Crystal	Space group	System	Functional	Remark	Result	experimental value
ZnO	P42/mnm	(110) surface, 9.8 Å film	r2SCAN meta-GGA	-	electron affinity (EA) 4.47 eV	ZnO (P63mc): electron affinity = 4.5 eV
FeSe	-	As substituting for Se in a sheet, 12.5% As	DFT-LDA	doubtful	electron work function 4.43 eV	-